An ordered monolayer of the phosphonic acid C10H6F17O3P (R-PO(OH)2 → RPO3* + H2, R = 1H,1H,2H,2H-perfluorodecyl) on bare (100)-oriented TiN surface (surface density 2.8 molecules per nm², 1 in each cell) was studied in rev-vdW-DF2, where its number of gauche bonds in the tails equals 0 per cell, its mean number of bonds to the surface equals 3 per molecule and its mean bond length from the molecule's O to the surface's Ti equals 2.02 Å. Within r²SCAN, V_O near the SiO2/4H-SiC interface, polar (0001) and (000-1) faces (3.5 Å into the amorphous SiO2 from interface 1, the Si face, (0001), of 4H-SiC against SiO2, total charge 0, reaction: Si-Si + H2 → Si-H + H-Si) (remark: one path at one site in one model; not checked against measurements) is found to have a forward barrier of 1.69 eV, a reverse barrier of 2.98 eV and a reaction energy (final less initial state) of -1.29 eV. an overlayer of NH2 on the Mo/N-terminated (001) surface of β-Mo2N (1.08 nm² of surface per periodic cell) was studied in optB88-vdW//rev-vdW-DF2 (remark: not checked against measurements), where its mean formation energy per adsorbate (10.2 per nm², against NH3(g) and H2(g)) equals -0.86 eV, its mean formation energy per adsorbate (11.1 per nm², against NH3(g) and H2(g)) equals -0.78 eV and its mean formation energy per adsorbate (12.0 per nm², against NH3(g) and H2(g)) equals -0.65 eV. Within r²SCAN on HSE06 geometries, a vacancy of Mg next to interstitial H in MgO [Fm-3m] (charge +1, spin 1, about Cs symmetry, nucleus: H with 1 O at 0.98 Å, part of the defect, 3.14 Å from the atom with the most spin) (remark: HSE06, which gave the structure, may spread the hole too far) is found to have an isotropic ¹H hyperfine coupling a of 0.09 MHz, an axial ¹H hyperfine coupling b (A∥ = a + 2b) of 1.36 MHz and a net spin on the atom (in its Voronoi cell) of -0.003 electrons. The reaction P-O + H2 → P-H + H-O of one molecule with one P-O bond in borophosphosilicate glass with three B and two P to 14 Si (modelled as Si28B6P4O75) (at one 1.57 Å bond picked as typical, with the attacked P bonded to 4 O, and the leaving O to 1 P and 1 Si at an angle of 128° to the bond) was studied in r²SCAN+rVV10 (remark: not checked against measurements; the glass is a bond-switching model), where its energy of the molecule beside the bond before it reacts (relative to the free gas and the empty glass) equals -0.10 eV. A Si atom (in Cl2Si; bonded to 2 Cl, and to 3 Rh of the surface) of reacted SiH2Cl2 (split into Cl2Si (on Rh) and 2 × H (on Rh)) on bare Rh(111) (coverage 1.01 per nm²) was studied in PBEsol ΔSCF on r²SCAN+rVV10 geometries (remark: not checked against measurements; other products may be lower), where its core-level Si 2p3/2 binding-energy shift (relative to Si bonded to 2 H and 2 Cl in gaseous SiH2Cl2, after adding the adsorbate-free surface's work function) equals -2.98 eV. Within optB88-vdW//r²SCAN+rVV10, the reaction [C8H17S]* + Mo(CO)6 → [C8H17S]Mo(CO)5* + CO at a full inhibitor layer of 1-octanethiol (bound by OctSH + OH* → C8H17S* + H2O; 4.5 per nm²), less one molecule per cell, on a-Al2O3 with a surface OH coverage of 7.2 per nm² (cell footprint 1.11 nm²) (remark: not checked against measurements; an unconfirmed saddle; one patch of a glass that a learned potential made; the slab has a lower form) is found to have a transition-state energy (relative to the separated reactants) of 1.89 eV and an activation barrier (from the adsorbed state) of 2.50 eV. zb-GaN:In with In on 4.17% of cation sites (zero pressure, one Ga46In2N48 SQS) was studied in HSE06 on r²SCAN+rVV10 geometries (remark: not checked against measurements), where its highest filled level relative to the wurtzite phase's (aligned at the anions) equals 0.01 eV and its lowest empty level relative to the wurtzite phase's (aligned at the anions) equals -0.19 eV. gaseous CHF3 (name: trifluoromethane) was studied in ωB97X-D3(BJ), where its C-H distance equals 1.092 Å, its C-F distance (center to ligand) equals 1.338 Å, its F-C-F angle equals 108 degrees and its F-C-H angle equals 110 degrees. N_O in rutile germanium(IV) oxide (charge +2, spin 1/2, about C1 symmetry, nucleus: Ge with 5 O at 1.76 to 2.18 Å and 1 N at 1.86 Å, 1.86 Å from the atom with the most spin) was studied in PBEsol on HSE06 geometries (remark: this charge is never the stable one; the sign means little, as η is near 1), where its quadrupole coupling eQVzz/h of ⁷³Ge equals 32.4 MHz. the gas-phase dissociation Rh(MeCp)(C2H4)2⁻ → Rh(MeCp)(C2H4)⁻ + C2H4 was studied in ωB97M-V//ωB97X-D3(BJ) (remark: not checked against measurements; the ion is at best metastable), where its dissociation energy at 0 K equals 0.44 eV. Within HSE06 on r²SCAN geometries, an In atom (neighbours O at 2.05, 2.09, 2.13, 2.16 and 2.27 Å; nearest metal Ga at 2.88 Å; 3.35 Å from the defect) at an O vacancy holding two H (charge +1; as two H on metals; the missing O was bonded to 2 Ga and 2 Zn; nearest metals Ga at 1.8 Å, Zn at 2.1 Å, Ga at 2.7 Å, Zn at 3.0 Å and Zn at 3.6 Å) in low-density amorphous InGaZnO4 (5.24 g/cm³) (remark: a learned potential made the glass; the structure isn't a minimum in HSE06; this form is never the stable one in HSE06) is found to have a net s spin on the atom (in its PAW sphere) of -0.001 electrons, a net p spin on the atom (in its PAW sphere) of -0.002 electrons and a net d spin on the atom (in its PAW sphere) of 0.000 electrons. Within LDA, a stack of α-In2Se3 (fourfold side up), α-In2Se3 (fourfold side down) and α-In2Se3 (fourfold side down) (bottom to top) in AcBbA BcCaB CaAbC stacking (sites lettered from the bottom, anions in capitals) (remark: not checked against measurements; rough, as the gap is nearly or fully closed) is found to have a spacing between the facing atomic planes of layers 1 and 2 (from the bottom) of 2.883 Å and a spacing between the facing atomic planes of layers 2 and 3 (from the bottom) of 2.749 Å. Within harmonic transition-state theory on optB88-vdW//rev-vdW-DF2, C2H2* → 2 CH* on the Si-terminated IrSi(011) surface (b < a < c) (remark: the same calculation in rev-vdW-DF2 missed its lab check on barriers; a much lower path may exist) is found to have a log10 of the forward rate constant in s⁻¹ (200 °C) of -10.6, a log10 of the forward rate constant in s⁻¹ (300 °C) of -6.4, a log10 of the forward rate constant in s⁻¹ (400 °C) of -3.5, a log10 of the backward rate constant in s⁻¹ (300 °C, per site at unit coverages) of 5.7 and a log10 of the reaction probability per collision from the gas (300 °C) of -5.9. An O atom (bonded to 3 Ga at 1.81 to 2.04 Å) in amorphous indium-gallium oxide (1:5 In:Ga) (no defects, quench #2) was studied in LAK on r²SCAN geometries (remark: such values missed their lab check; a learned potential made the glass), where its quadrupole coupling C_Q of ¹⁷O equals 4.47 MHz. Within B2GP-PLYP-D3(BJ)//ωB97X-D3(BJ), the CHI + H⁻ channel of DEA to gaseous CH2I (remark: not checked against measurements; a ground state's spin is unsure) is found to have a thermochemical threshold energy at 0 K of 3.94 eV.